cubic PbTiO3 (Pm-3m, #221)
functional: BLYP
harmonic average of the effective mass of holes over crystal directions: 0.444 m₀

Na4GeO3 (Cc)
functional: DFT-PBEsol
harmonic average of the effective mass of holes over crystal directions: 1.799 m₀

TiGe2O6 (C2)
functional: GLLB-SC
remark: doubtful
harmonic average of the effective mass of holes over crystal directions: 4.287 m₀

cubic SrTiO3, +1.2% uniaxial strain along [110]
functional: DFT-PBEsol
harmonic average of the effective mass of holes over crystal directions: 1.120 m₀
energy difference ΔE with respect to the unstrained lattice: 1.410 meV per atom
uniaxial tensile stress (negative in compression): 3.377 GPa